Relaxed structures from a DFT study of OH adsorbed on bare anatase TiO2(001)

They can include metastable forms and reference structures, such as a clean host or a free molecule. Learned potentials proposed many of the starting structures, and made any amorphous part.

A slab (HO73Ti36, net moment 1 μB), relaxed in r2SCAN+rVV10 with the first 54 atoms held:
110
Lattice="11.3252 0 0 0 11.3252 0 0 0 25" pbc="T T F"
O 3.769 2.027 5
O 7.544 2.027 5
O 11.319 2.027 5
O 3.769 5.802 5
O 7.544 5.802 5
O 11.319 5.802 5
O 3.769 9.577 5
O 7.544 9.577 5
O 11.319 9.577 5
Ti 3.769 3.681 5.552
Ti 7.544 3.681 5.552
Ti 11.319 3.681 5.552
Ti 3.769 7.456 5.552
Ti 7.544 7.456 5.552
Ti 11.319 7.456 5.552
Ti 3.769 11.231 5.552
Ti 7.544 11.231 5.552
Ti 11.319 11.231 5.552
O 1.882 0.134 5.915
O 5.657 0.134 5.915
O 9.432 0.134 5.915
O 1.882 3.909 5.915
O 5.657 3.909 5.915
O 9.432 3.909 5.915
O 1.882 7.684 5.915
O 5.657 7.684 5.915
O 9.432 7.684 5.915
O 3.769 3.637 7.476
O 7.544 3.637 7.476
O 11.319 3.637 7.476
O 3.769 7.412 7.476
O 7.544 7.412 7.476
O 11.319 7.412 7.476
O 3.769 11.187 7.476
O 7.544 11.187 7.476
O 11.319 11.187 7.476
Ti 1.881 3.761 7.87
Ti 5.657 3.761 7.87
Ti 9.432 3.761 7.87
Ti 1.881 7.536 7.87
Ti 5.657 7.536 7.87
Ti 9.432 7.536 7.87
Ti 1.881 11.311 7.87
Ti 5.657 11.311 7.87
Ti 9.432 11.311 7.87
O 1.881 1.839 8.29
O 5.657 1.839 8.29
O 9.432 1.839 8.29
O 1.881 5.614 8.29
O 5.657 5.614 8.29
O 9.432 5.614 8.29
O 1.881 9.389 8.29
O 5.657 9.389 8.29
O 9.432 9.389 8.29
O 1.81 3.729 9.871
O 5.696 3.725 9.857
O 9.465 3.73 9.878
O 1.95 7.513 9.851
O 5.587 7.505 9.863
O 9.432 7.508 9.85
O 1.849 11.28 9.852
O 5.697 11.286 9.859
O 9.421 11.273 9.854
Ti 1.865 9.396 10.246
Ti 1.795 1.853 10.275
Ti 5.69 1.865 10.275
Ti 9.474 1.867 10.292
Ti 1.815 5.629 10.284
Ti 5.677 5.633 10.274
Ti 9.486 5.639 10.304
Ti 5.674 9.408 10.253
Ti 9.426 9.412 10.261
O 3.774 9.544 10.631
O 11.306 1.749 10.693
O 3.76 1.849 10.654
O 7.56 1.773 10.686
O 3.769 5.445 10.652
O 7.538 5.543 10.675
O 0.006 5.638 10.693
O 0 9.349 10.657
O 7.529 9.3 10.664
O 1.857 1.826 12.233
O 5.654 1.929 12.237
O 9.427 5.832 12.225
O 1.921 5.894 12.236
O 1.912 9.367 12.222
O 5.632 9.406 12.246
O 9.422 9.496 12.203
O 9.453 1.839 12.259
O 5.634 5.774 12.258
Ti 3.747 1.886 12.512
Ti 3.754 5.489 12.511
Ti 3.768 9.636 12.509
Ti 7.568 1.719 12.6
Ti 7.568 5.539 12.594
Ti 7.548 9.296 12.603
Ti 11.309 9.415 12.607
Ti 11.317 1.489 12.789
Ti 11.319 6.067 12.808
O 3.72 3.754 13.031
O 3.772 0.042 13.061
O 7.511 0.041 13.12
O 7.566 3.861 13.08
O 3.788 7.6 13.061
O 7.546 7.651 13.164
O 0.031 11.098 13.341
O 11.293 7.84 13.431
O 0.019 4.998 14.068
O 0.011 2.488 14.213
H 0.012 3.511 14.252
